Calculated properties

1. CoFe3Ni8 (Cmmm), biaxially strained by +1.5% in the (001) plane: DFT-LDA density of states within about 0.4 eV of the Fermi level 0.914 states/eV per atom, spin polarisation near the Fermi level -56.08 %, largest spin moment on one atom 2.744 μB
2. Cl3OP (Pmn21): HSE06+D3 (remark: doubtful: two programs disagree under rev-vdW-DF2) volume 29.9 Å³/atom
3. Ge2Se3Sr (Immm): GGA-PBEsol formation energy -0.77 eV/atom
4. O3Sc2 (R-3c): SevenNet-0 (machine-learned potential) energy relative to the Pbca structure -19.84 meV/atom
5. Sr4Te3 (R-3m), -0.8% uniaxial strain along [1-100]: HSE12 volume 41.0 Å³/atom
6. CdTiN2 (I41/amd): mBEEF volume 11.6 Å³/atom
7. Cl6InNa3 (R-3): GGA-PBEsol formation energy -1.58 eV/atom
8. CO2 (P42/mnm), at 1.5 gigapascals: DFT-LDA (remark: doubtful) hole mass (harmonic mean over directions) 2.453 m_e
9. O6ScY3 (R3), +1.6% uniaxial deformation along [0001]: r2SCAN+D3(BJ)-ATM volume 13.8 Å³/atom
10. AlCoLiNb (P42/mmc): LAK (remark: doubtful: it includes the strain energy of another functional's geometry) energy relative to the F-43m order 153.7 meV/atom
11. AgBaSbSr (F-43m): r²SCAN mean electron effective mass 0.16 m_e
12. SeTe5Ti2Zr (P3m1), fixed Hf2ZrSeTe5 cell: r2SCAN+D3(BJ) mean distance to the nearest neighbour 2.793 Å, mean distance from the Ti site to its 6 nearest neighbours 2.762 Å